Computed values

r2SCAN+rVV10 shifted to the HSE06 gap run on GaPSe4 [No. 15] finished: theoretical onset energy in excess of the band gap E_g = 0.49 eV, optical absorption edge at 10 μm⁻¹ (direct transitions only) = 3.26 eV, direct contribution to the absorption coefficient at 589 nm = 0.00 per μm, photovoltaic efficiency limit of a 0.5 μm film from direct optical transitions = 10.7 %
DFT-r2SCAN run on HfPdAuZn [No. 216] finished: Re ε_r at 633 nm wavelength = -6.5, imaginary part of the dielectric constant at a wavelength of 633 nm = 5.9
DFT-r2SCAN run on Mg9In2Sn [No. 123] finished: theoretical SOC-corrected band gap = 0.00 eV
r2SCAN+rVV10 shifted to the HSE06 gap run on Cd(XeF2)(BF4)2 [P21/c] finished: refractive index n for 589 nm light polarised at 46° to the c axis = 1.44, principal refractive index at 589 nm (26° from a) = 1.54, real part of the refractive index for E ∥ b at 589 nm = 1.58
DFT-r2SCAN run on Mg3Ru2ZnSn3 [No. 189], 99Ru Mössbauer spectroscopy finished: Ru isomer shift relative to Ru metal = -0.72 mm/s, Ru Mössbauer quadrupole coupling constant e²qQ = 0.57 mm/s, ruthenium electric field gradient (V_zz) = 7.39 ×10²¹ V/m², ruthenium electric field gradient (EFG) asymmetry parameter = 0.00
DFT-r2SCAN run on La6CrGe2S14 [No. 1] finished: bulk/shear modulus ratio = 1.95, longitudinal sound velocity = 4.86 km s⁻¹, v_t = 2.68 km s⁻¹, average speed of sound = 2.99 km s⁻¹, Debye temperature (Θ_D) = 310 K, lower limit of lattice thermal conductivity = 0.69 W m⁻¹ K⁻¹
DFT-r2SCAN run on Y2Pt4Ge3Sb [P-4m2] finished: mass density = 11.2 g cm⁻³
DFT-r2SCAN run on Ca2Nb3O8 [No. 12] finished: bulk/shear modulus ratio = 3.10, longitudinal sound velocity = 6.48 km s⁻¹, v_t = 3.08 km s⁻¹, average speed of sound = 3.46 km s⁻¹, Debye temperature (Θ_D) = 435 K, lower limit of lattice thermal conductivity = 1.3 W m⁻¹ K⁻¹
DFT-r2SCAN run on Nb2RhPd6 [C2/m] finished: average Nb Bader charge = 1.46 e, average Rh Bader charge = -0.51 e, average Pd Bader charge = -0.40 e
DFT-r2SCAN run on VFe6Al5 [No. 12] finished: bulk modulus = 110 GPa
DFT-r2SCAN run on Au3InSb [No. 63] finished: Im ε_inter at ħω = 3 eV = 10, Im ε_inter at ħω = 5 eV = 5.1
DFT-r2SCAN run on Sc4Co5Al [No. 123] finished: heat of formation = -0.3 eV per atom